Simulation summary

Within r2SCAN molecular dynamics, the recoil ejection of F from the surface of initially bare Si(100), with buckled dimers (p(2×2)), then modified (added HF: 6.8 per nm²) (kick along the outward normal to the F atom, which has 1 F-Si bond to the surface and is outermost, 1.18 nm² cell at 0 K, one trajectory after a recoil of 8.629 eV) is found to have a rise of the F (at 5.96 fs) of 0.54 Å, a rise of the F (at 12.88 fs) of 1.06 Å, a rise of the F (at 21.25 fs) of 1.58 Å, a rise of the F (at 30.25 fs) of 2.03 Å, a rise of the F (at 42.25 fs) of 2.52 Å and a rise of the F (at 57.25 fs) of 3.02 Å.